First-principles data

* (Sr, Mo) co-doped monoclinic HfO2 (P21/c) with 6.25% Sr and 6.25% Mo on the cation sites, stress-free, one quasi-random Hf28Sr2Mo2O64 cell: DFT-PBEsol (remark: not checked against measurements) shortest pseudocubic lattice parameter 5.123 angstrom, second-longest pseudocubic lattice parameter 5.203 angstrom, largest pseudocubic lattice parameter 5.285 angstrom
* t-HfO2:Y (P42/nmc) with 12.5% Y on the cation sublattice and 3.12% charge-compensating V_O on the O sublattice, clamped to the polar phase's (001) plane at +2% biaxial strain, in its own lowest orientation, one quasi-random Hf28Y4O62 cell: DFT (LDA) (remark: not checked against measurements; the tetragonal cell is distorted, and is tetragonal only on average) shortest pseudocubic lattice parameter 5.028 angstrom, second-longest pseudocubic lattice parameter 5.117 angstrom, largest pseudocubic lattice parameter 5.291 angstrom
* antipolar orthorhombic (Pbca) HfO2 with Ba on 6.25% of the cation sites and Nb on 12.5% of the cation sites, stress-free, one quasi-random Hf26Nb4Ba2O64 cell: DFT-PBEsol (remark: not checked against measurements) shortest pseudocubic lattice parameter 5.024 angstrom, second-longest pseudocubic lattice parameter 5.082 angstrom, largest pseudocubic lattice parameter 5.251 angstrom
* Sc,Cl-codoped monoclinic Hf0.5Zr0.5O2 (P21/c) with Sc on 6.25% of cation sites and Cl on 3.12% of anion sites, stress-free, one quasi-random Hf15Zr15Sc2O62Cl2 cell: DFT-HSE06 (remark: not checked against measurements) shortest pseudocubic lattice parameter 5.151 angstrom, second-longest pseudocubic lattice parameter 5.236 angstrom, largest pseudocubic lattice parameter 5.281 angstrom
* antipolar orthorhombic (Pbca) HfO2 with La on 6.25% of the cation sites and compensating vacancies on 1.56% of the O sites, with the dopants filling adjacent cation planes in turn, normal to the polar phase's b axis, stress-free, Hf30La2O63 cell: DFT (LDA) (remark: not checked against measurements) shortest pseudocubic lattice parameter 4.980 angstrom, second-longest pseudocubic lattice parameter 5.041 angstrom, largest pseudocubic lattice parameter 5.203 angstrom
* orthorhombic antipolar Hf0.75Zr0.25O2 (space group No. 61, Pbca) containing titanium on 6.25% of its cation sites, stress-free, one quasi-random Hf23Zr7Ti2O64 cell: DFT-PBEsol (remark: not checked against measurements) shortest pseudocubic lattice parameter 4.979 angstrom, second-longest pseudocubic lattice parameter 5.037 angstrom, largest pseudocubic lattice parameter 5.209 angstrom
* Mg-doped antipolar orthorhombic Pbca ZrO2 with 6.25% Mg on the cation sites and 3.12% charge-compensating O vacancies on the O sites, clamped to the polar phase's (001) plane at -2% biaxial strain, in its own lowest orientation, one quasi-random Zr30Mg2O62 cell: DFT-r2SCAN (remark: not checked against measurements) shortest pseudocubic lattice parameter 4.976 angstrom, second-longest pseudocubic lattice parameter 5.152 angstrom, largest pseudocubic lattice parameter 5.251 angstrom
* antipolar orthorhombic (Pbca) ZrO2 with Al on 12.5% of the cation sites and compensating vacancies on 3.12% of the O sites, clamped to the polar phase's (111) plane at -2% biaxial strain, in its own lowest orientation, one quasi-random Zr28Al4O62 cell: DFT-PBEsol (remark: not checked against measurements) shortest pseudocubic lattice parameter 4.970 angstrom, second-longest pseudocubic lattice parameter 5.031 angstrom, largest pseudocubic lattice parameter 5.153 angstrom
* antipolar orthorhombic (Pbca) Hf0.5Zr0.5O2 with Y on 3.12% of the cation sites and H on 1.56% of the anion sites, stress-free, one quasi-random Zr16Hf15YO63H cell: DFT-PBEsol (remark: not checked against measurements) shortest pseudocubic lattice parameter 5.014 angstrom, second-longest pseudocubic lattice parameter 5.069 angstrom, largest pseudocubic lattice parameter 5.236 angstrom
* non-polar orthorhombic (Pbcn) HfO2 with Sc on 9.38% of the cation sites and V on 9.38% of the cation sites, stress-free, one quasi-random Hf26Sc3V3O64 cell: r2SCAN+rVV10 (remark: not checked against measurements) shortest pseudocubic lattice parameter 4.859 angstrom, second-longest pseudocubic lattice parameter 5.157 angstrom, largest pseudocubic lattice parameter 5.685 angstrom
* Ca-doped antipolar orthorhombic Pbca Hf0.5Zr0.5O2 with 6.25% Ca on the cation sites and 3.12% charge-compensating O vacancies on the O sites, clamped to the polar phase's (111) plane at 0% biaxial strain, in its own lowest orientation, one quasi-random Hf15Zr15Ca2O62 cell: r2SCAN+rVV10 (remark: not checked against measurements) shortest pseudocubic lattice parameter 5.022 angstrom, second-longest pseudocubic lattice parameter 5.107 angstrom, largest pseudocubic lattice parameter 5.259 angstrom